Calculated properties

hexagonal LaAlCO in P6₃mc; vdW-DF2; m_e*: 0.64 mₑ
tetragonal Rb₃AuI₂ in I4/mmm; HISS+SOC; m_e*: 0.58 mₑ
tetragonal InBAl₂Sb₄ in I-4; HSE06 (remark: doubtful); m_e*: 0.20 mₑ
orthorhombic CaTlAlS₄ in Cmcm; mTASK (remark: doubtful); m_e*: 0.40 mₑ
Cs2LiSb in F-43m; optB88-vdW; m_e*: 0.16 mₑ
monoclinic As₂SSe₂ in C2/m; LDA; m_e*: 0.11 mₑ
SnHgS2 in P3m1; LDA; m_e*: 0.64 mₑ
Ca2MgSe3 in P-3m1; GLLB-SC; m_e*: 0.43 mₑ
Al4P3As in R3m; rMGGAC; m_e*: 0.33 mₑ
orthorhombic CaO₃ in Aea2; r2SCAN; m_e*: 1.41 mₑ
hexagonal AuRhO₂ in P6₃/mmc; HSE06; m_e*: 0.57 mₑ
rhombohedral Cd₃MnSe₄ in R3m; HSE12s (remark: not the ground state); m_e*: 0.12 mₑ
triclinic Na₂LiH₃I₂ClBr₃ in P1; r2SCAN; m_e*: 0.42 mₑ
rhombohedral BeZn₃TeS₃ in R3m; r2SCAN+D4; m_e*: 0.28 mₑ
orthorhombic CdMg₄S₂Se₃ in Imm2; AM05; m_e*: 0.20 mₑ
RbCsZnO2 in I4mm; BLYP; m_e*: 0.51 mₑ